Simulation summary

| crystal | symmetry | case | method | average DOS within approximately ±0.2 eV of the Fermi level [states/eV per atom] |
|---|---|---|---|---|
| AlNiZr | P-62m | (10-10) surface, 11.9 Å film | LDA | 0.717 |